Calculated properties

transition-state theory on r²SCAN+rVV10 predicts that a single platinum adatom at a close-packed step of Au(100) (remark: this method missed its lab check on barriers; the search for paths was incomplete; the adatom is metastable, as it's lower once it enters or rearranges the surface; a saddle lies slightly off the traced path; the prefactor is assumed, and may be tenfold off) has an exchange rate per path for step descent at 25 °C of 2.3e+07 s⁻¹, an exchange rate per path for step descent at 100 °C of 2.4e+08 s⁻¹, an exchange rate per path for step descent at 250 °C of 3.3e+09 s⁻¹ and an exchange rate per path for step descent at 400 °C of 1.4e+10 s⁻¹.
transition-state theory on PBEsol predicts that a single Nb adatom at a close-packed step of Rh(100) (remark: the same calculation in r2SCAN+rVV10 missed its lab check on barriers; the prefactor is assumed, and may be tenfold off) has an exchange rate per path for step descent at 25 °C of 0.23 s⁻¹, an exchange rate per path for step descent at 100 °C of 95 s⁻¹, an exchange rate per path for step descent at 250 °C of 92000 s⁻¹ and an exchange rate per path for step descent at 400 °C of 4.1e+06 s⁻¹.
transition-state theory on RPBE with r²SCAN+rVV10's prefactor gives a single Mg adatom at an A step (with a square microfacet) of Al(111) (remark: the same calculation in r2SCAN+rVV10 missed its lab check on barriers; the prefactor is assumed, and may be tenfold off) an exchange rate per path for step descent at 25 °C of 3.4e+10 s⁻¹ and an exchange rate per path for step descent at 100 °C of 7.3e+10 s⁻¹.
transition-state theory on r²SCAN+rVV10 predicts that a single ruthenium adatom at a close-packed step of Ag(100) (remark: this method missed its lab check on barriers; the adatom is metastable, as it's lower once it enters or rearranges the surface; the prefactor is assumed, and may be tenfold off) has an exchange rate per path for step descent at 25 °C of 1.6e+07 s⁻¹, an exchange rate per path for step descent at 100 °C of 1.9e+08 s⁻¹, an exchange rate per path for step descent at 250 °C of 3.2e+09 s⁻¹ and an exchange rate per path for step descent at 400 °C of 1.6e+10 s⁻¹.
transition-state theory on r²SCAN+rVV10 with RPBE's prefactor predicts that a single Nb adatom at a type-A step edge (square microfacet) of Co(0001) (remark: this method missed its lab check on barriers; the prefactor is assumed, and may be tenfold off) has an exchange rate per path for step descent at 25 °C of 1.3e+08 s⁻¹, an exchange rate per path for step descent at 100 °C of 9.4e+08 s⁻¹, an exchange rate per path for step descent at 250 °C of 9.1e+09 s⁻¹ and an exchange rate per path for step descent at 400 °C of 3.2e+10 s⁻¹.
transition-state theory on PBEsol predicts that a single Hf adatom at a close-packed step of Nb(110) (remark: the same calculation in r2SCAN+rVV10 missed its lab check on barriers; the prefactor is assumed, and may be tenfold off) has an exchange rate per path for step descent at 25 °C of 1500 s⁻¹, an exchange rate per path for step descent at 100 °C of 87000 s⁻¹, an exchange rate per path for step descent at 250 °C of 9.2e+06 s⁻¹ and an exchange rate per path for step descent at 400 °C of 1.2e+08 s⁻¹.
transition-state theory on RPBE with r²SCAN+rVV10's prefactor predicts that a single Ni adatom at a type-A step edge (square microfacet) of Ir(111) (remark: the same calculation in r2SCAN+rVV10 missed its lab check on barriers; functionals disagree on its spin; the prefactor is assumed, and may be tenfold off) has an exchange rate per path for step descent at 25 °C of 9.2e-05 s⁻¹, an exchange rate per path for step descent at 100 °C of 0.19 s⁻¹, an exchange rate per path for step descent at 250 °C of 1100 s⁻¹ and an exchange rate per path for step descent at 400 °C of 140000 s⁻¹.
transition-state theory on PBEsol with r²SCAN+rVV10's prefactor gives a single Mo adatom at a type-A step edge (square microfacet) of Re(0001) (remark: the same calculation in r2SCAN+rVV10 missed its lab check on barriers; the prefactor is assumed, and may be tenfold off) an exchange rate per path for step descent at 25 °C of 28 s⁻¹, an exchange rate per path for step descent at 100 °C of 4700 s⁻¹, an exchange rate per path for step descent at 250 °C of 1.6e+06 s⁻¹ and an exchange rate per path for step descent at 400 °C of 4e+07 s⁻¹.
transition-state theory on RPBE with PBEsol's prefactor predicts that a single Nb adatom at a type-A step edge (square microfacet) of Pt(111) (remark: the same calculation in r2SCAN+rVV10 missed its lab check on barriers; the adatom is metastable, as it's lower once it enters or rearranges the surface; the prefactor is assumed, and may be tenfold off; only a scale, as the barrier is under 3 kT) has an exchange rate per path for step descent at 25 °C of 2.2e+12 s⁻¹, an exchange rate per path for step descent at 100 °C of 2.5e+12 s⁻¹, an exchange rate per path for step descent at 250 °C of 2.9e+12 s⁻¹ and an exchange rate per path for step descent at 400 °C of 3.1e+12 s⁻¹.